First-principles data

| formula | symmetry | case | method | calculated energy band gap [eV] |
|---|---|---|---|---|
| TaMo₃Se₆Te₂ | Cm | -2% uniaxial strain along [100] | HSE06+D3(BJ) | 0.00 |
| ZnLa₂MnO₆ | R3̄ | - | HSE | 3.35 |
| Al2SeS | P21/m | on the lattice of Ga2SeS | r2SCANh | 1.97 |
| C3IN | P21/m | at 3 GPa | r2SCAN+D3(BJ) | 2.63 |
| TaCoAl₅ | P4/mmm | - | r²SCAN | 0.00 |
| SrAuSn₂ | Cmcm | - | MS-PBEl | 0.00 |
| C₃Te₈ | P1̄ | at 1 GPa | DFT-LDA | 0.19 |
| ZnHF | Pmn21 | - | LAK | 2.80 |